the dissociation of adsorbed Ti(CH2) into adsorbed Ti and adsorbed CH2 on the mixed N/Ti-terminated TiN(100) surface was studied in rev-vdW-DF2 (remark: this method puts whole depositions too far uphill), where its ΔE of reaction with adsorbates at infinite separation equals 1.59 eV. C-for-S substitution in suspended single-layer SnS with puckered (phosphorene-like) structure was studied in rev-vdW-DF2 (remark: an unsure charge correction; such values missed their lab check), where its (−1/−2) defect level above the top of the valence band equals 1.17 eV, its (−1/−2) defect level below the bottom of the conduction band equals 0.34 eV and its Fermi-level position of the -1/-2 charge-state transition, with the vacuum level as zero equals -3.63 eV. the homogeneous gas reaction SiHCl3 + SiF2 → SiHF2SiCl3 (bond insertion) was studied in transition-state theory with Eckart tunneling on PBE0-D3(BJ)//ωB97X-D3(BJ) (remark: the same calculation in ωB97M-V missed its lab check on rates; may be far slower at low pressure), where its common logarithm of the high-pressure limiting rate coefficient in cm³ molecule⁻¹ s⁻¹ at 100 °C equals -28.0, its common logarithm of the high-pressure limiting rate coefficient in cm³ molecule⁻¹ s⁻¹ at 200 °C equals -25.1, its common logarithm of the high-pressure limiting rate coefficient in cm³ molecule⁻¹ s⁻¹ at 300 °C equals -23.2 and its common logarithm of the high-pressure limiting rate coefficient in cm³ molecule⁻¹ s⁻¹ at 400 °C equals -21.8. Within PBE0-D3(BJ)//ωB97X-D3(BJ), the precursor complex in the gas-phase ligand metathesis of WF6 with SiH3N(CH3)2 yielding W(N(CH3)2)F5 and SiH3F (calculated as a singlet) (remark: not checked against measurements) is found to have a relative enthalpy ΔH at 298 K (isolated reactants taken as zero) of -15.2 kJ mol⁻¹. Within PBE0-D3(BJ)//ωB97X-D3(BJ), the gas-phase reaction Si(CH3)3(NHSi(CH3)3) + Si(OH)2(OSiH3)2 → Si(CH3)3(OSi(OH)(OSiH3)2) + Si(CH3)3(NH2) (second reactant: a molecular model of a geminal silanol; surface modeled: silica) (remark: not checked against measurements) is found to have an enthalpy change of the reaction at 298 K of -57.1 kJ mol⁻¹. Within DFT-r2SCAN, GaN (space group P63mc) doped with 2.7×10²¹ cm⁻³ Mg (6.25% of the Ga sublattice) (neutral dopants arranged periodically, fixed undoped r2SCAN cell, without spin-orbit interaction) (remark: not checked against measurements) is found to have a minority-spin VB edge shift (doped − undoped), lowest split level of -0.274 eV, a host VBM character of the lowest VBM-derived minority-spin level of 15 %, a shift of the second-lowest minority-spin VBM-derived level upon doping of 0.160 eV and a VBM spectral weight in the second lowest of its split levels (minority spin) of 82 %. Within ωB97M-V/SMD//B3LYP-D4, the second transition state in the aqueous cleavage of the Sn-O bond of Sn(OH)3-OGa(OH)2(H2O) (a cluster model of an oxide of In, Ga, Zn or Sn, such as IGZO or ITO) by H2O2 (keeping its O-O bond) (3 further explicit waters, etchant at 1 mol/L, a path on which the metal first binds the new group; at this point: 2 H transfers) is found to have a Wiberg bond order between the central Sn and the leaving O of 0.64, a partial charge on the central Sn from IAO population analysis of 1.94 e and an IAO atomic charge on the departing O atom of -1.00 e. Within transition-state theory on RPBE//r2SCAN+rVV10, the reaction SiH2(g) + Cl* → SiH2Cl* (insertion in a surface bond) at a surface Si atom that is rebonded to a step on Cl-terminated Si(001)-(2×1) with rebonded SB steps (4.73 nm² supercell) (remark: not checked against measurements; a higher saddle may lie on the way; a structure isn't fully relaxed) is found to have a log rate (base 10, s⁻¹ per free site) with the gas at 1 Torr as the initial state, at 400 °C of 0.8, a log rate (base 10, s⁻¹ per free site) with the gas at 1 Torr as the initial state, at 600 °C of 1.1, a log rate (base 10, s⁻¹ per free site) with the gas at 1 Torr as the initial state, at 800 °C of 1.3 and a log rate (base 10, s⁻¹ per free site) with the gas at 1 Torr as the initial state, at 1000 °C of 1.5. Within LAK on r2SCAN geometries, a Ga atom (bonded to 5 O; 3.78 Å from the defect) at an O vacancy holding two H (charge +2; as one H on metal and a hydroxyl; the missing O was bonded to 1 In, 1 Ga and 2 Zn; nearest metals Ga at 1.9 Å, Zn at 2.1 Å, Zn at 2.5 Å, In at 2.6 Å and Ga at 3.5 Å) in a-InGaZnO4 model prepared by cooling at 3 K/ps (remark: such values missed their lab check; a learned potential made the glass; includes a lasting rearrangement of the glass) is found to have a C_Q(⁷¹Ga) of -17.2 MHz. Within ωB97M-V//ωB97X-D3(BJ), dissociative electron capture by gaseous SiH3O to give Si(O)H2 + H⁻ (parent molecule: siloxy radical) (remark: not checked against measurements) is found to have a thermochemical threshold at 0 K of 0.52 eV. Within harmonic transition-state theory on rev-vdW-DF2, *AlH(CH3)2 → *Al(CH3)2 + *H on Al3Ti(110) (Al-terminated) (remark: this method missed its lab check on barriers) is found to have a log10 k_f(200 °C) in s⁻¹ of 9.9, a log10 k_f(300 °C) in s⁻¹ of 10.6, a log10 k_f(400 °C) in s⁻¹ of 11.1, a log10(k_rev/s⁻¹) at 300 °C, per site at unit coverages of 10.0 and a base-10 logarithm of the reactive sticking coefficient at 300 °C of 0.0. the gas-phase dissociative ionization e⁻ + InI3 → InI2⁺ + I + 2 e⁻ was studied in B2GP-PLYP-D3(BJ)//ωB97X-D3(BJ) (remark: not checked against measurements), where its thermochemical threshold at 0 K equals 9.90 eV. Within transition-state theory on rev-vdW-DF2//r2SCAN+rVV10, the reaction OH* + CF3COOH → O2CCF3* + H2O on amorphous HfO2 with 6.7 OH per 100 Å² of surface (1.19 nm² supercell, gas pressure 10 Pa) (remark: this method missed its lab check on sticking probabilities; an upper limit; no saddle was found; one patch of a glass that a learned potential made; with estimated vibrations) is found to have a log10 of the site-normalised net rate (s⁻¹) at 150 °C, parallel reactions not considered of 4.4, a log10 of the site-normalised net rate (s⁻¹) at 250 °C, parallel reactions not considered of 4.3, a log10 of the site-normalised net rate (s⁻¹) at 350 °C, parallel reactions not considered of 4.3 and a log10 of the site-normalised net rate (s⁻¹) at 450 °C, parallel reactions not considered of 4.3. the gas-phase reaction SiCl2(NMe3) → SiCl2 + NMe3 was studied in a collision-limit estimate on CCSD(T)//PBE0-D3(BJ) (remark: not checked against measurements), where its upper limit of log10 k∞ (k∞ in s⁻¹) at 200 °C equals 5.8, its upper limit of log10 k∞ (k∞ in s⁻¹) at 300 °C equals 8.0 and its upper limit of log10 k∞ (k∞ in s⁻¹) at 400 °C equals 9.5. F_Si in TiSi(210) (Si/Ti-terminated, site depth 3.4 Å) (axes b < c < a) was studied in rev-vdW-DF2 (remark: this method missed its lab check on pure metals), where its substitution energy of F for Si (F referenced to gas-phase HF minus ½ H2, Si to solid Si) equals 1.22 eV and its segregation energy E_seg with respect to the same type of site at a depth of 5.0 Å (negative if this site is favoured) equals -0.19 eV. An O atom (bonded to 4 Zn; 3.38 Å from the defect) at interstitial H (charge +1; as a hydroxyl; nearest metals Zn at 2.4 Å, Zn at 2.5 Å, Zn at 2.5 Å, Zn at 2.6 Å and Zn at 2.6 Å) in a-GaZnO (Ga:Zn = 1:5) was studied in HSE06 on r2SCAN geometries (remark: such values missed their lab check; a learned potential made the glass), where its C_Q(¹⁷O) equals -1.99 MHz.